crystal & symmetry & functional & remark & energy of mixing from BaAg3Sn and BaAg3Pb in the I4mm structure [meV/atom] \\
\hline
Ba₂Ag₆SnPb & #38 & optPBE-vdW & doubtful: the cell and its end members may not have kept one structure & -0.638 \\